Computed values

Calculations on aluminium antimonide(11-21) surface (P6_3mc, hexagonal) with r2SCAN meta-GGA (remark: may be polar) yield a γ_surf of 0.8 J/m^2.

Calculations on In3SeS3 (R3m, rhombohedral) (wavelength: 555, thickness: 200) with PBEsol, for the best-conducting or the mean polarisation (remark: above a zero of ε1 at 1.26 eV that is too damped to count) yield a lowest plasmon energy for the electric field along the most conductive direction or averaged over directions of 15.26 eV.

Calculations on CdPt3O4 (Pm-3n, cubic) with GGA-PBEsol yield a bulk modulus of 218 GPa.

With HSE06 hybrid DFT, we obtain for Hg3V2O6 (C2/m) (carriers: holes) (remark: or more) a largest eigenvalue of the HSE06 hole effective mass tensor of 50 mₑ.

With r2SCAN meta-GGA, we obtain for Mg3MoO6 (R3) a lattice thermal conductivity along the a axis at 300 K from the Boltzmann transport equation with r2SCAN of 6.74 W/(m K), a r2SCAN lattice thermal conductivity κL in the b direction at 300 K from the phonon Boltzmann equation of 6.74 W/(m K), a phonon thermal conductivity along the c axis at 300 K from r2SCAN Boltzmann transport calculations of 6.13 W/(m K), a Λ at κ_cum/κL = 0.5 (r2SCAN phonon BTE, 300 K) of 36.9 nm, a lattice contribution to the thermal conductivity at 300 K (directional average, single isotope per element, r2SCAN + BTE) of 6.63 W/(m K) and a relative weight of four-phonon processes in the scattering of heat-conducting phonons at 300 K (r2SCAN Boltzmann transport) of 4.4 %.

With r2SCAN meta-GGA, we obtain for Zn2Pt2SnO8 (Pm, monoclinic) an E_form of -1.2 eV/atom.

Calculations on GaSiS(0001) surface (R-3m, rhombohedral) with r²SCAN+D4 yield a γ_surf of 0.1 J/m^2.

Calculations on Bi4Au2O9 (P-42_1c, tetragonal) with r2SCAN meta-GGA yield a high-frequency dielectric constant ε∞ (r2SCAN) of 6.46.

With HSE06 hybrid DFT, we obtain for Cs5OsTa4OF29 (P1, triclinic) a theoretical energy band gap of 2.5 eV.

With r²SCAN+rVV10, we obtain for PtCuBe2 (Fm-3m, cubic) a shear modulus of 68 GPa and a Young's modulus of elasticity of 183 GPa.

With r2SCAN meta-GGA, we obtain for Ca2OBr2 (Ibam, orthorhombic) a mean atomic volume of 24 Å³ per atom.

Calculations on HfMnFe2Co4 (P4/mmm) with r2SCAN meta-GGA yield a density ρ of 9.57 g/cc, an energy above the convex hull of competing phases of 16 meV per atom, an atomization energy per atom of 5.00 eV/atom and an electronic DOS g(EF) of 0.17 per eV per atom.

With r2SCAN meta-GGA, we obtain for half-Heusler NbCoGe a shear modulus of 108 GPa and a Young's modulus of elasticity of 274 GPa.

Calculations on La3Ge6N11 (P4bm) with HSE06 hybrid DFT yield a theoretical energy band gap of 4.2 eV.

Calculations on KAlTi7O16 (Pm, monoclinic) with B3LYP yield a density ρ of 2.79 g/cc and an energy above the convex hull of competing phases of 48 meV per atom.

Calculations on Tl3Ta2O6 (P6_3/mcm, hexagonal) with r²SCAN+rVV10 yield a plasma energy (minimum over polarisation directions) of 0.07 eV, a plasma frequency anisotropy ωp,mid/ωp,max along the principal axes of 1, a total solar absorptance of a smooth, flat surface of 49 %, a visible light transmission (VLT) at 10 nm film thickness of 71 %, a negative of the ratio of the real to the imaginary part of the permittivity at 633 nm of 0.29 and a reflectivity at 633 nm of 45 %.